Calculated properties

Compound	Symmetry	Case	Theory	Remark	Result
Ge(111) surface with each topmost Ge atom bonded to one H atom	-	etch step (*Ge)SiHF2 + HF(g) + H2O(g) → *GeH + H2O(g) + SiHF3(g) (HF breaking the last Si-Ge back bond, with H2O as the proton's relay), periodic slab with a lateral area of 1.25 nm²	r²SCAN+rVV10	other bonds change too	final-state length of the newly formed Ge–H bond 1.54 angstrom
cubic scandium trialuminide	Pm3̄m, #221	L1_2 structure, equibiaxial tension in the (110) plane with equal in-plane strains, free along the normal	r2SCAN	past the first instability in r2SCAN	in-plane normal stress along [001] at maximum stress (tension positive) 17.7 GPa; in-plane normal stress component orthogonal to [001] at the stress maximum (positive if tensile) 14.0 GPa; min. Al-Al distance at max. stress (neighbors defined at zero strain) 2.76 angstrom; maximum Al-Al distance at maximum stress among pairs that are neighbors at zero strain 3.41 angstrom; shortest Al–Sc bond length at peak stress among bonds present in the unstrained crystal 2.76 angstrom; longest Al-Sc distance at maximum stress among pairs that are neighbours in the undeformed lattice 3.41 angstrom
alpha-gallium oxide	R3̄c, #167	W incorporated on the Ga sublattice (WGa), [defect] = 1×10²⁰ cm⁻³, q = +3, ignoring scattering from mobile carriers	PBEsol (partly with r²SCAN force constants) + T-matrix and Boltzmann transport	the same calculation in r2SCAN missed its lab check on dopants that give free carriers; the defect's scattering is probably a little low	mean phonon relaxation rate due to defect scattering at 1.5 THz 7.9 ns⁻¹; mean phonon relaxation rate due to defect scattering at 2 THz 52 ns⁻¹; mean phonon relaxation rate due to defect scattering at 3 THz 170 ns⁻¹; mean phonon relaxation rate due to defect scattering at 4 THz 120 ns⁻¹; mean phonon relaxation rate due to defect scattering at 6 THz 150 ns⁻¹; mean phonon relaxation rate due to defect scattering at 8 THz 150 ns⁻¹
beta-Si3N4	P63/m	Os on Si's site, charge -1, spin 1/2, about Cs symmetry, nucleus: Si with 4 N at 1.67 to 1.78 Å, 2.71 Å from the atom with the most spin	DD-PBE0 on HSE06 geometries	-	spin density integrated over the atom's Voronoi cell 0.003 electrons
HfO₂(1̄11) (monoclinic, clean surface)	-	surface O atom (bonded to 2 Hf, and to Si of the adsorbate; level with the adsorbate-free surface's top heavy atom) beside intact adsorbed trisilylamine, θ = 0.76 nm⁻²	r²SCAN+rVV10	at best metastable, as a reacted form is lower	distance from O to its nearest bonded Hf neighbour 2.09 angstrom; longest O-Hf bond distance 2.19 angstrom; O(surface)-Si(adsorbate) bond distance 1.67 angstrom
Br/Si(100)-(2×1) with Br-Si-Si-Br dimers	-	etch step (*Si)2(*SiBr)SiBr + H2O(g) → (*Si)2(*SiBr)Si(OH) + HBr(g) (H2O replacing Br), periodic slab with a lateral area of 1.18 nm²	HSE06-D3(BJ)//r²SCAN+rVV10	its k-points omit Γ, so the gap may be too wide; the saddle covers only a later part of the step; the saddle may be that of another motion	calculated thin-slab bandgap (transition state, surface states included) 1.95 eV
orthorhombic iridium monosilicide	Pnma, #62	Mn interstitial defect (Mnᵢ)	PBEsol on r²SCAN geometries	not checked against measurements	dissolution energy of Mn, referenced to bulk Mn 1.64 eV
amorphous In-Zn oxide (In:Zn = 1:5)	-	Zn atom (bonded to 4 O; to 5 O without the defect; 2.34 Å from the defect) at an O vacancy holding one H (charge +1; as H on metal; the missing O was bonded to 2 In and 2 Zn; nearest metals Zn at 2.0 Å, In at 2.2 Å, Zn at 2.3 Å, In at 2.4 Å and In at 2.8 Å)	r2SCAN	not checked against measurements; a learned potential made the glass; without the cell's charged background, about 0.2 eV higher per unit of positive charge; with the core hole its sign may differ	ΔE_B(Zn 1s, initial state) with respect to the pristine-film Zn average 0.00 eV; Zn 1s binding energy shift in the initial-state approximation, relative to the same atom without the defect 0.47 eV
tungsten diffusion along the [1̄11]-tilt Σ13 (431) symmetric grain boundary in bcc Mo	-	-	r2SCAN	this method missed its lab check	Q along [1̄11] (formation + migration) 2.95 eV; Q along [25̄7] (formation + migration) 2.95 eV; activation energy in the easiest direction minus the bulk value -1.76 eV; effective boundary activation energy with segregation, Q_gb + E_seg, minus the bulk activation energy (lowest-Q direction) -1.75 eV
trigonal ditungsten carbide	P3̄1m, #162	one N atom captured by the C monovacancy, energetically preferred inequivalent C site, N surrounded by 6 W, with vacancy formation, μ(N) set by NH₃ giving off H₂, removed C relative to the element	RPBE on rescaled r²SCAN geometries	not checked against measurements	energy of solution ΔE_sol (ZPE not included) 1.23 eV; solution energy with zero-point vibrational energy (ZPVE) evaluated at the r2SCAN level 0.82 eV
normal spinel magnesium aluminate	-	Ba incorporated on the Al sublattice (BaAl)	HSE06	a lower state may be missing; the host's gap may be too narrow; not checked against measurements	(+/2+) CTL above the VBM 0.31 eV; (+/2+) CTL below the CBM 6.87 eV; (0/+) CTL above the VBM 1.07 eV; (0/+) CTL below the CBM 6.11 eV; (-/0) CTL above the VBM 1.59 eV; (-/0) CTL below the CBM 5.59 eV
cyclo[CH(SiI₂)CHCHCHCH]* ⟶ (Cp)* + SiI₂* on Mo₅Si₃(110) with Si termination	-	-	rev-vdW-DF2	-	r(Si···C) of the scissile bond in the transition structure 2.62 angstrom; rigid-slab imaginary frequency at the first-order saddle point, given as a positive number 211 cm-1; total net Bader charge of the adsorbed species in the TS geometry -1.25 e; ΔE_ZPE‡ for the forward reaction -0.04 eV
α-cristobalite SiO2(101) with 4.9 single silanols per nm²	-	band of the antisymmetric B-Cl stretch of Cl bonded to B (mixed with the skeletal bend at B bonded to two Cl and O; one mode per cell) at the reacting site after the step O-H* + BCl3 → O-BCl2* + HCl, 1.6 nm² cell	rev-vdW-DF2	the product may have lower forms	average bond length for the stretching mode 1.764 angstrom
bare C54-TiSi2(001)	-	surface Si atom (bonded to Si and 4 Ti, and to Hf of the adsorbate; level with the adsorbate-free surface's top heavy atom; one of 2 alike) beside reacted HfCp(NMe2)3 (split into C6H18HfN3 (on Si and Ti) and C5H5 (on Ti)), coverage 0.64 per nm²	RPBE ΔSCF on r²SCAN+rVV10 geometries	its lab check passed, but had no case like this; the thin slab distorts; the surface is metastable, as it has a lower form; other products may be lower	Si 2p3/2 binding energy (referenced to the Fermi level, calibrated to one measured line) 98.86 eV; ΔE_B(Si 2p3/2) relative to the substrate line -0.22 eV
Si0.5Ge0.5(100)-(2×1), with one H on each dimer atom	-	etch step (*Ge)(*GeH)(*Si)SiH → the surface without it + SiH2(g) (SiH2 leaving, with its neighbour's H), at the Si that starts bonded to H at 1.49, Si at 2.36, Ge at 2.40 and Ge at 2.45 Å, whose 2.40 Å bond breaks, whose 2.36 Å bond breaks, whose 2.45 Å bond breaks, 1.22 nm² cell	RPBE//r²SCAN+rVV10	not checked against measurements; one random arrangement of the alloy	reaction energy (to the separated products, at the best site found) 4.61 eV
amorphous In-Zn-O with In:Zn = 2:1	-	In atom (with a share of the trapped electrons; neighbours O at 2.20, 2.22, 2.23 and 2.40 Å; nearest metal In at 2.94 Å; 3.37 Å from the defect) at interstitial H (charge -1; as a hydroxyl; nearest metals In at 2.4 Å, In at 2.7 Å, In at 2.7 Å, In at 3.3 Å and In at 3.4 Å)	r²SCAN ΔSCF	not checked against measurements; a learned potential made the glass; it may ionize in a larger cell; metals trap two of the electrons, and in HSE06 such forms are almost never as stable as charge +1; without the cell's charged background, about 0.2 eV higher per unit of positive charge	ΔE_B(In 3d) with respect to the pristine-film In average -0.35 eV
theta-alumina	-	F-vacancy pair (FO–VO), charge 0, spin 1/2, on the O site with 3 Al at a mean 1.83 Å and the O site with 3 Al at a mean 1.79 Å, about C1 symmetry, nucleus: O with 3 Al at 1.78 to 1.84 Å, 3.39 Å from the atom with the most spin	HSE06	-	net p-electron spin within the atom's projector augmented-wave sphere 0.016 electrons
otherwise clean GaP(001)-2×4 with mixed dimers	-	reaction AsH3(g) + Cl* → AsH2* + HCl(g) (exchange with a surface group; the molecule's H atom bonds to the surface group's Cl atom, and the rest of the molecule stays on the surface) at a surface Ga atom, a neighbouring P bears H, 2.36 nm² cell	RPBE//r²SCAN+rVV10	not checked against measurements; the barrier may be largely the molecule's release from another site	activation energy, greatest rise from a minimum to a saddle point 1.00 eV; relative energy of the TS (separated reactants = 0) 0.90 eV; reverse barrier (from the adsorbed state) 1.12 eV; overall barrier E_b (biggest climb from any state to a downstream state, up to and including desorption) 1.00 eV
rhombohedral perovskite lanthanum aluminate	-	W incorporated on the Al sublattice (WAl)	HSE06	spin-orbit coupling matters here, and is left out; less sure for a partly filled d or f shell; r2SCAN misplaces the host's 4f levels; the host's gap may be too narrow	(2+/3+) CTL above the VBM 2.96 eV; (2+/3+) CTL below the CBM 2.52 eV; (+/2+) CTL above the VBM 3.50 eV; (+/2+) CTL below the CBM 1.98 eV; (0/+) CTL above the VBM 4.04 eV; (0/+) CTL below the CBM 1.44 eV
near-interface C_O plus H in an a-SiO₂/a-InGaZnO₄ stack	-	at a depth of 1.2 Å in amorphous SiO₂ from interface 1	HSE06	one site in one model; includes a wider rearrangement of the stack; not checked against measurements	energy released on binding a free H atom, with the Fermi level at the conduction-band minimum of amorphous InGaZnO₄ 3.19 eV
second intermediate that forms as H₃PO₄ cleaves the Si–N bond of an aqueous Si(NH₂)(OH)₂-NH₂ cluster representing silicon nitride	-	3 further explicit waters, etchant at 1 mol/L, associative path; at this point: adduct	B3LYP-D4/C-PCM	-	Si–N distance to the leaving group 1.738 angstrom
bare Cu(111) surface	-	band of the bend of CH bonded to two C and Ru (the 2nd highest in wavenumber of 6 such; one mode per cell) at the reacting site after the step RuCp2 → Ru(C5H5)* + C5H5*, lateral cell size 0.9 nm²	rev-vdW-DF2	such values missed their lab check in r2SCAN+rVV10; the product may have lower forms	harmonic normal-mode frequency 1231 cm-1
polar orthorhombic (Pca21) HfO₂ with La on 3.12% of the cation sites and P on 3.12% of the cation sites	-	stress-free, single Hf₃₀LaPO₆₄ special quasirandom structure, collective polarization reversal through the nonpolar tetragonal intermediate	r2SCAN	not checked against measurements; the tetragonal structure is distorted	ΔE_sw (switching barrier) 36.0 meV per formula unit; relative energy of the reversed state (initial state = 0, dopants not redistributed) -13.1 meV per formula unit; ½ΔP on switching, c-axis component 44.4 μC/cm2
C	Fd-3m	N on C's site next to O on C's site, charge 0, Cs symmetry, atom: the defect's N, with 3 C as neighbours	r2SCAN	-	largest principal self-force constant with all other atoms frozen 50.8 eV/Å²; on-site IFC (intermediate axis, other atoms fixed) 50.2 eV/Å²; on-site force constant along the softest direction (all other atoms fixed) 30.0 eV/Å²